DFT results

L12 Fe₃Ga [No. 221] (spin-parallel state) was studied in r²SCAN, where its magnetic moment per atom equals 1.81 μ_B/atom.
Within MACE-MPA-0 (machine-learned potential), Co₃Mn₂Pd₂Ni [No. 115] (remark: without LO-TO splitting) is found to have an ω_max(Γ) of 222 cm⁻¹.